First-principles data

crystal & case & method & remark & in vacuo electronic energy contribution to the free energy of activation at 25 °C [kJ/mol] & ΔΔG‡_solv (continuum model, 25 °C) [kJ/mol] & ΔZPVE term in ΔG‡ (25 °C) [kJ/mol] & thermal enthalpy contribution to ΔG‡ at 25 °C [kJ/mol] & -TΔS term in the Gibbs free energy barrier at 25 °C [kJ/mol] \\
\hline
splitting of the B(OH)F-OSi(OH)3 cluster (borosilicate glass model) at its B-O linkage by H3PO4 with H3O⁺ participation in aqueous medium & with 3 extra water molecules treated explicitly, 1 mol L⁻¹ preassembled etchant, via an associative pathway & ωB97M-V/SMD//B3LYP-D4 & this method missed its lab check & -40.5 & 25.0 & 10.5 & -0.9 & 58.9 \\
aqueous cleavage of the Si-O bond of Si(C(CH3)3)(CH3)2-OSiH3 (a cluster model of a silylated oxide or low-k film) by OH⁻ & associative pathway, 3 additional explicit waters, etchant concentration 1 mol/L & ωB97M-V/SMD//B3LYP-D4 & this method missed its lab check & -51.5 & 58.5 & 18.7 & -4.7 & 65.4 \\
the aqueous cleavage of the Sn-O bond of Sn(OH)-OSnOH (a cluster model of SnO) by H3PO4 & 3 further explicit waters, etchant at 1 mol/L, a path on which the metal first binds the new group & ωB97M-V/SMD//B3LYP-D4 & this method missed its lab check; rough, as its top isn't a saddle; the metal has fewer neighbors than in many solids, so may react far more easily than its film; the metal may hold too few waters; ωB97M-V's barriers on metals are below measured ones; forms with a further bridge, which can be much lower, were left out & -25.3 & 45.6 & 0.6 & -5.6 & 13.3 \\
hydrolytic Si–Br bond cleavage by aqueous acid (H3O⁺) in the Si(SiH3)3–Br cluster model of halogen-etched Si & 1 explicit waters beyond the reactants, c(etchant) = 1 mol/L, associative & ωB97M-V/SMD//B3LYP-D4 & this method missed its lab check; rough, as its top isn't a saddle; with so few waters the barrier may be far off & 92.9 & -33.1 & 11.3 & -0.5 & 45.5 \\
the aqueous cleavage of the Si-N bond of Si(NH2)3-NH2 (a cluster model of silicon nitride) by F⁻ & 6 further explicit waters, etchant at 1 mol/L, associative path & ωB97M-V/SMD//B3LYP-D4 & this method missed its lab check; ωB97M-V's Si-N barriers are far below those from measured etch rates & 3.5 & -25.2 & 12.6 & -2.6 & 56.0 \\
nucleophilic cleavage by F⁻ of the Si–N bond in the SiF3-NHSiF3 cluster model of Si3N4 in aqueous media & associative pathway, 3 additional explicit waters, etchant concentration 1 mol/L & ωB97M-V/SMD//B3LYP-D4 & this method missed its lab check; ωB97M-V's Si-N barriers are far below those from measured etch rates & 142.8 & -89.4 & -7.4 & -9.1 & 20.1 \\
HF2⁻ attack on a SiH2(OH)-SnH3 cluster representing SiGeSn with Si–Sn bond rupture in aqueous medium & associative pathway, 3 additional explicit waters, etchant concentration 1 mol/L & ωB97M-V/SMD//B3LYP-D4 & this method missed its lab check; rough, as its top isn't a saddle & -77.6 & 60.5 & 9.9 & 3.0 & 46.0 \\
Si–N bond cleavage by aqueous HF2⁻ in the silicon nitride cluster model Si(NH2)3-NH2 & associative pathway, 6 additional explicit waters, etchant concentration 1 mol/L & ωB97M-V/SMD//B3LYP-D4 & this method missed its lab check; ωB97M-V's Si-N barriers are far below those from measured etch rates & 39.9 & 1.7 & -13.9 & 3.7 & -8.7 \\
the aqueous cleavage of the Si-Si bond of SiF3-SiH2PH2 (a cluster model of phosphorus-doped silicon) by F⁻ & 3 further explicit waters, etchant at 1 mol/L, associative path & ωB97M-V/SMD//B3LYP-D4 & this method missed its lab check & 82.3 & -11.7 & -4.0 & -3.8 & 4.8 \\
H2F3⁻ attack on a Si(OSiH3)3-OSiH3 cluster representing SiO2 with Si–O bond rupture in aqueous medium & associative pathway, 3 additional explicit waters, etchant concentration 1 mol/L & ωB97M-V/SMD//B3LYP-D4 & this method missed its lab check & -59.2 & 31.5 & 12.9 & -2.7 & 68.8 \\
aqueous HF2⁻ attack on the Sn-O bond joining Sn(CH3)(OH)2 and OSn(OH)2CH3 in a tin-oxo resist cluster model & 3 additional explicit water molecules, 1 M etchant, pathway in which the metal first binds the incoming group & ωB97M-V/SMD//B3LYP-D4 & this method missed its lab check; the metal has fewer neighbors than in many solids, so may react far more easily than its film; the metal may hold too few waters; ωB97M-V's barriers on metals are below measured ones; forms with a further bridge, which can be much lower, were left out & -29.1 & 54.8 & 1.9 & 0.3 & -1.1 \\
Si-O bond hydrolysis in Si(OH)3-OPO(OH)2 (cluster model of phosphosilicate glass) in water with NH3 assistance & associative pathway, 3 additional explicit waters, etchant concentration 1 mol/L & ωB97M-V/SMD//B3LYP-D4 & this method missed its lab check & 8.8 & 42.9 & -6.5 & -4.0 & 9.2 \\
aqueous cleavage of the Si-Si bond of SiH(OSiH3)2-SiH3 (a cluster model of silicon's native oxide) by acid hydrolysis with H3O⁺ & direct mechanism with no adduct intermediate, 3 additional explicit waters, etchant concentration 1 mol/L & ωB97M-V/SMD//B3LYP-D4 & this method missed its lab check; probably too high, as the hydronium must stay beside the bond & 134.7 & -42.7 & 3.9 & -5.7 & 68.6 \\
cleavage of the Si–O bond in Si(CH3)2(OH)-OSiH3, a molecular model of low-k organosilicate glass, by aqueous HF + H3O⁺ & 3 additional explicit water molecules, 1 M preassociated etchant, direct pathway without adduct formation & ωB97M-V/SMD//B3LYP-D4 & this method missed its lab check & -22.3 & 51.8 & 2.5 & 3.7 & 45.8 \\
the aqueous cleavage of the Ge-O bond of Ge(OGeH3)(OH)2-OGeH3 (a cluster model of GeO2) by H3PO4 & 3 further explicit waters, etchant at 1 mol/L, associative path & ωB97M-V/SMD//B3LYP-D4 & this method missed its lab check & -162.5 & 114.2 & 13.6 & -5.6 & 70.4 \\
SiGe etching by aqueous OH⁻ plus N(CH3)4⁺ (cluster Ge(OH)3-SiH3, Ge-Si bond broken) & with 3 extra water molecules treated explicitly, 1 mol L⁻¹ preassembled etchant, via an associative pathway & ωB97M-V/SMD//B3LYP-D4 & this method missed its lab check; ωB97M-V's barriers for Ge and SiGe are far above those from measured etch rates & 91.1 & -6.0 & -10.8 & -4.4 & 11.1 \\